formula, case, theory, remark, result
metathesis reaction MoH2Cl2 + SiH4 → MoH3Cl + SiH3Cl in the gas phase, -, PBE0-D3(BJ)//ωB97X-D3(BJ), not checked against measurements, 298 K reaction enthalpy 65.8 kJ mol⁻¹
"gas-phase protolysis of the Ta–Cp bond in TaCp(CO)4 by HBr, giving TaBr(CO)4 + CpH", -, ωB97M-V//ωB97X-D3(BJ), this method missed its lab check on transition metals' reaction enthalpies, 298 K reaction enthalpy 90.4 kJ mol⁻¹; free enthalpy of reaction ΔrG at 100 °C and 1 bar 81.6 kJ mol⁻¹; free enthalpy of reaction ΔrG at 200 °C and 1 bar 79.2 kJ mol⁻¹; free enthalpy of reaction ΔrG at 300 °C and 1 bar 76.9 kJ mol⁻¹; free enthalpy of reaction ΔrG at 400 °C and 1 bar 74.7 kJ mol⁻¹
metathesis reaction SiBr4 + AlI3 → SiBr3I + AlBrI2 in the gas phase, -, r2SCAN-D4//ωB97X-D3(BJ), not checked against measurements, 298 K reaction enthalpy 1.6 kJ mol⁻¹
gas-phase proton-transfer reaction SiBr3Cl + HCl → SiBr2Cl2 + HBr, -, PBE0-D3(BJ)//ωB97X-D3(BJ), -, 298 K reaction enthalpy -4.5 kJ mol⁻¹
the gas-phase protolysis Pt(CH3)2(CO)2 + HBr → Pt(CH3)Br(CO)2 + CH4, -, PBE0-D3(BJ)//ωB97X-D3(BJ), the same calculation in ωB97M-V missed its lab check on transition metals' reaction enthalpies, 298 K reaction enthalpy -121.1 kJ mol⁻¹
gas-phase proton-transfer reaction WH2Br3 + H2 → WH3Br2 + HBr, -, r2SCAN-D4//ωB97X-D3(BJ), the same calculation in ωB97M-V missed its lab check on transition metals' reaction enthalpies; strong spin-orbit coupling is left out, 298 K reaction enthalpy 113.2 kJ mol⁻¹
the gas-phase oxidative addition Ru(cod)(CO)2 + SiH2Cl2 → Ru(SiH2Cl)(cod)Cl(CO)2, "cod: 1,5-cyclooctadiene", PW6B95-D3(BJ)//ωB97X-D3(BJ), the same calculation in ωB97M-V missed its lab check on transition metals' reaction enthalpies, 298 K reaction enthalpy -102.6 kJ mol⁻¹
metathesis reaction MoO2(CH3)Cl + Al(CH3)3 → MoO2(CH3)2 + Al(CH3)2Cl in the gas phase, -, PW6B95-D3(BJ)//ωB97X-D3(BJ), not checked against measurements, 298 K reaction enthalpy -30.9 kJ mol⁻¹
insertion reaction WOF4 + SiHCl → WO(SiHClF)F3 in the gas phase, -, CCSD(T)//ωB97X-D3(BJ), the same calculation in ωB97M-V missed its lab check on transition metals' reaction enthalpies, 298 K reaction enthalpy -192.3 kJ mol⁻¹
protolysis reaction ReF6(g) + CH3CH(CH3)OH(g) → Re(CH3CH(CH3)O)F5(g) + HF(g), -, PW6B95-D3(BJ)//ωB97X-D3(BJ), the same calculation in ωB97M-V missed its lab check on transition metals' reaction enthalpies; strong spin-orbit coupling is left out, 298 K reaction enthalpy -63.1 kJ mol⁻¹
gas-phase proton-transfer reaction MoOCl4 + CH3CH2OH → MoO(CH3CH2O)Cl3 + HCl, -, r2SCAN-D4//ωB97X-D3(BJ), the same calculation in ωB97M-V missed its lab check on transition metals' reaction enthalpies, 298 K reaction enthalpy -40.0 kJ mol⁻¹
metathesis reaction TiH2Cl2 + BH3 → TiH3Cl + BH2Cl in the gas phase, -, PW6B95-D3(BJ)//ωB97X-D3(BJ), not checked against measurements, 298 K reaction enthalpy 107.8 kJ mol⁻¹
the gas-phase silylation Cu(dmap)2 + Si2H6 → Cu(SiH3)(dmap) + SiH3OCH(CH2N(CH3)2)(CH3), dmap: 1-dimethylamino-2-propoxide, ωB97M-V//ωB97X-D3(BJ), not checked against measurements, 298 K reaction enthalpy 17.8 kJ mol⁻¹; free enthalpy of reaction ΔrG at 100 °C and 1 bar 0.7 kJ mol⁻¹; free enthalpy of reaction ΔrG at 200 °C and 1 bar -3.8 kJ mol⁻¹; free enthalpy of reaction ΔrG at 300 °C and 1 bar -8.2 kJ mol⁻¹; free enthalpy of reaction ΔrG at 400 °C and 1 bar -12.5 kJ mol⁻¹
metathesis reaction SiF4 + SiH2I2 → SiF3I + SiH2FI in the gas phase, -, r2SCAN-D4//ωB97X-D3(BJ), not checked against measurements, 298 K reaction enthalpy 25.8 kJ mol⁻¹
the gas-phase ligand exchange SiBr4 + Al(N(CH3)2)3 → SiBr3N(CH3)2 + Al(N(CH3)2)2Br, -, PW6B95-D3(BJ)//ωB97X-D3(BJ), not checked against measurements, 298 K reaction enthalpy -75.8 kJ mol⁻¹
the gas-phase oxidative addition Pt(CH3)2(CO)2 + CH3CH2I → Pt(C2H5)(CH3)2I(CO)2, -, PW6B95-D3(BJ)//ωB97X-D3(BJ), the same calculation in ωB97M-V missed its lab check on transition metals' reaction enthalpies, 298 K reaction enthalpy 0.5 kJ mol⁻¹
the gas-phase abstraction RhH(PF3)4 + Cl → Rh(PF3)4 + HCl, -, r2SCAN-D4//ωB97X-D3(BJ), the same calculation in ωB97M-V missed its lab check on transition metals' reaction enthalpies, 298 K reaction enthalpy -113.8 kJ mol⁻¹
"ligand redistribution between SiH2Cl2 and SiH4 in the gas phase, giving 2 SiH3Cl", -, CCSD(T)//ωB97X-D3(BJ), not checked against measurements, 298 K reaction enthalpy 7.3 kJ mol⁻¹
metathesis reaction Zr(CH3)2F2 + Al(CH3)3 → Zr(CH3)3F + Al(CH3)2F in the gas phase, -, PBE0-D3(BJ)//ωB97X-D3(BJ), not checked against measurements, 298 K reaction enthalpy 34.4 kJ mol⁻¹
metathesis reaction Hf(CH3O)4 + SiH2Cl2 → Hf(CH3O)3Cl + SiH2ClOCH3 in the gas phase, -, ωB97M-V//ωB97X-D3(BJ), not checked against measurements, 298 K reaction enthalpy -52.5 kJ mol⁻¹; free enthalpy of reaction ΔrG at 100 °C and 1 bar -56.9 kJ mol⁻¹; free enthalpy of reaction ΔrG at 200 °C and 1 bar -58.8 kJ mol⁻¹; free enthalpy of reaction ΔrG at 300 °C and 1 bar -60.7 kJ mol⁻¹; free enthalpy of reaction ΔrG at 400 °C and 1 bar -62.8 kJ mol⁻¹
the gas-phase silylation TaCp(CO)4 + SiH4 → Ta(SiH3)(CO)4 + CpH, -, PW6B95-D3(BJ)//ωB97X-D3(BJ), not checked against measurements; an atom bridges the metal and another atom in the product, 298 K reaction enthalpy 278.4 kJ mol⁻¹
gas-phase proton-transfer reaction Ta(OH)3Cl2 + H2O → Ta(OH)4Cl + HCl, -, r2SCAN-D4//ωB97X-D3(BJ), the same calculation in ωB97M-V missed its lab check on transition metals' reaction enthalpies, 298 K reaction enthalpy 8.7 kJ mol⁻¹
Cu(iPr-amd) + NH2 → Cu(CH3CH(CH3)NC(CH2)NCH(CH3)CH3) + NH3 (gas-phase abstraction), "iPr-amd: N,N'-diisopropylacetamidinate", ωB97M-V//ωB97X-D3(BJ), this method missed its lab check on transition metals' reaction enthalpies, 298 K reaction enthalpy -42.7 kJ mol⁻¹; free enthalpy of reaction ΔrG at 100 °C and 1 bar -42.1 kJ mol⁻¹; free enthalpy of reaction ΔrG at 200 °C and 1 bar -42.1 kJ mol⁻¹; free enthalpy of reaction ΔrG at 300 °C and 1 bar -42.1 kJ mol⁻¹; free enthalpy of reaction ΔrG at 400 °C and 1 bar -42.2 kJ mol⁻¹
gas-phase ligand exchange CoCl2 + SiH3N(CH3)2 → Co(N(CH3)2)Cl + SiH3Cl, -, r2SCAN-D4//ωB97X-D3(BJ), not checked against measurements, 298 K reaction enthalpy 23.0 kJ mol⁻¹
gas-phase proton-transfer reaction ScCl2F + HF → ScClF2 + HCl, -, ωB97M-V//ωB97X-D3(BJ), this method missed its lab check on transition metals' reaction enthalpies, 298 K reaction enthalpy -20.2 kJ mol⁻¹; free enthalpy of reaction ΔrG at 100 °C and 1 bar -21.4 kJ mol⁻¹; free enthalpy of reaction ΔrG at 200 °C and 1 bar -21.9 kJ mol⁻¹; free enthalpy of reaction ΔrG at 300 °C and 1 bar -22.3 kJ mol⁻¹; free enthalpy of reaction ΔrG at 400 °C and 1 bar -22.7 kJ mol⁻¹
insertion reaction Sn(CH3)4 + SiF2 → Sn(SiF2CH3)(CH3)3 in the gas phase, -, ωB97M-V//ωB97X-D3(BJ), -, 298 K reaction enthalpy -161.9 kJ mol⁻¹; free enthalpy of reaction ΔrG at 100 °C and 1 bar -106.0 kJ mol⁻¹; free enthalpy of reaction ΔrG at 200 °C and 1 bar -90.3 kJ mol⁻¹; free enthalpy of reaction ΔrG at 300 °C and 1 bar -74.5 kJ mol⁻¹; free enthalpy of reaction ΔrG at 400 °C and 1 bar -58.9 kJ mol⁻¹
the gas-phase ligand exchange SiCl(CH3)3 + GeH4 → SiHCl(CH3)2 + GeH3CH3, -, ωB97M-V//ωB97X-D3(BJ), not checked against measurements, 298 K reaction enthalpy 26.3 kJ mol⁻¹; free enthalpy of reaction ΔrG at 100 °C and 1 bar 17.0 kJ mol⁻¹; free enthalpy of reaction ΔrG at 200 °C and 1 bar 14.5 kJ mol⁻¹; free enthalpy of reaction ΔrG at 300 °C and 1 bar 12.1 kJ mol⁻¹; free enthalpy of reaction ΔrG at 400 °C and 1 bar 9.7 kJ mol⁻¹
"gas-phase reaction of the precursor Ir(hfac)(CO)2 with the co-reactant SiH2Cl2, giving Ir(SiH2Cl)(hfac)Cl(CO)2 by oxidative addition", hfac: hexafluoroacetylacetonate, PBE0-D3(BJ)//ωB97X-D3(BJ), the same calculation in ωB97M-V missed its lab check on transition metals' reaction enthalpies, 298 K reaction enthalpy -3.1 kJ mol⁻¹
metathesis reaction SiHCl2CH3 + Al(CH3)3 → SiCl2(CH3)2 + AlH(CH3)2 in the gas phase, -, CCSD(T)//ωB97X-D3(BJ), not checked against measurements, 298 K reaction enthalpy -13.1 kJ mol⁻¹
metathesis reaction TaF5 + BBr3 → TaBrF4 + BBr2F in the gas phase, -, PW6B95-D3(BJ)//ωB97X-D3(BJ), not checked against measurements, 298 K reaction enthalpy -39.2 kJ mol⁻¹
the gas-phase ligand exchange In(CH3)3 + Al(N(CH3)2)3 → In(N(CH3)2)(CH3)2 + Al(N(CH3)2)2(CH3), -, PBE0-D3(BJ)//ωB97X-D3(BJ), not checked against measurements, 298 K reaction enthalpy 33.8 kJ mol⁻¹
the gas-phase oxidative addition Pt(CH2CHCH2)2 + CH4 → PtH(CH2CHCH2)2(CH3), -, r2SCAN-D4//ωB97X-D3(BJ), "the same calculation in ωB97M-V missed its lab check on transition metals' reaction enthalpies; a species has a lower, rearranged form", 298 K reaction enthalpy 99.7 kJ mol⁻¹